At the PET-OMAD-S (machine-learned potential) level, K4ZnCdPbSn (Cm, monoclinic) shows a Hill-averaged shear modulus GH of 8.08 GPa, a VRH-averaged elastic modulus E of 20.25 GPa, a highest Γ-point phonon frequency of the simulation cell of 206.4 cm^-1, an E_mix (ref. K4Zn2PbSn and K4Cd2PbSn, both Amm2) of 1.599 meV/atom, a VRH Poisson's ratio of 0.253 and an isotropic aggregate VP of 2.530 km s⁻¹. According to r²SCAN+SOC, ScPd2Zn3 (P6/mmm, hexagonal) has a heat of formation of -0.59 eV per atom. At the LDA level, neutral S_Sn (site 1 of 2) in TiSn2PtS8 (P2/m, monoclinic) (cell size N_atoms = 24) shows a density of electronic states g(E) within roughly 0.4 eV on either side of the Fermi level of 0.229 states/eV per atom. At the r2SCAN level, a neutral C vacancy (site 6 of 6) in Nb3WV2C6 (Pm) (24-atom cell) shows an average outward relaxation of the first-neighbor shell around the defect of 0.040 Å and a maximum displacement of a host atom from its unrelaxed position of 0.201 Å. According to MACE-MPA-0 (machine-learned potential), Ba2IrNiZn6 (R-3m, rhombohedral) has a c44 of 37.91 GPa, a VRH Poisson's ratio of 0.309, an isotropic aggregate VP of 3.441 km s⁻¹, a transverse sound velocity vt of the polycrystalline aggregate of 1.810 km s⁻¹ and a Debye temperature (elastic) of 213.7 K. According to rVV10, neutral F_i in CrSb3S8 (R-3m, rhombohedral) (24-atom simulation cell, with respect to the elemental phases) has a defect formation enthalpy ΔHf of -1.35 eV. At the r2SCAN level, Na substituting for Sr in RaSrBr4 (R-3m) (1 in 4) shows a calculated largest spacing between adjacent energy levels near the Fermi level of 4.662 eV and a calculated electronic gap between occupied and empty levels of 0.000 eV. According to HSE06, Pt_Cu in chalcostibite copper antimony disulphide (Pnma, orthorhombic) (1 in every 8 substituted) has a calculated largest spacing between adjacent energy levels near the Fermi level of 0.791 eV and a calculated electronic gap between occupied and empty levels of 0.000 eV. Measurements on undoped CuSbS2 (Pnma) find a band gap of 1.5 eV (approximate). According to GAM, Sr2OSe (Cmcm, orthorhombic) has a volume per atom of 26.8 Å³ per atom. According to LDA, neutral V_O in CsC2O2 (C2/m, monoclinic) (40-atom simulation cell, with respect to the elemental phases) (remark: doubtful: it includes the strain energy of another functional's geometry) has a defect formation enthalpy ΔHf of 4.88 eV. At the HSEsol level, GaAlNAs (P2221, orthorhombic) shows a calculated Eg of 0.00 eV. According to r2SCAN, the (100) surface of LaPdZnGa2 (I-4m2, tetragonal) (6.5 Å thin film) has a specific surface energy of 1.23 J/m². At the PBEsol level, the (100) surface of Zr2PdAl2 (P4/mbm) (19.4 Å film) shows a specific surface energy of 2.00 J/m². According to HSE06, the (110) surface of MoCu4 (I4/mmm, tetragonal) (5.4 Å thin film) has a calculated Eg of 0.00 eV. At the r2SCAN level, MgPd2As (Cmcm) shows a volume per atom of 16.4 Å³ per atom. At the sX-LDA level, Pt4Bi3SbAs4 (R3) shows a calculated Eg of 0.00 eV.